First-principles data

non-crystalline InGaZnO4 formed by cooling at 3 kelvin per picosecond, O atom (bonded to 1 In, 1 Ga and 1 Zn; 3.52 Å from the defect) at interstitial H (charge -1; as a hydroxyl; nearest metals In at 2.5 Å, Zn at 2.6 Å, In at 2.6 Å, Ga at 2.8 Å and Zn at 2.8 Å) by r²SCAN (remark: not checked against measurements; a learned potential made the glass; it may ionize in a larger cell; metals trap two of the electrons, and in HSE06 such forms are almost never as stable as charge +1; without the cell's charged background, about 0.2 eV higher per unit of positive charge; with the core hole its sign may differ) => initial-state contribution to the O 1s binding energy shift from the average over O atoms in the defect-free film -0.15 eV, initial-state O 1s core-level shift (CLS) from the same atom's binding energy in the pristine structure 0.03 eV
α-quartz SiO2 (space group P3221), C on O's site, charge +1, spin 1/2, about C1 symmetry, nucleus: Si with 4 O at 1.59 to 1.64 Å, 4.24 Å from the atom with the most spin by DD-PBE0 on HSE06 geometries (remark: this charge is never the stable one) => site spin magnetisation (Voronoi-cell integration) 0.002 electrons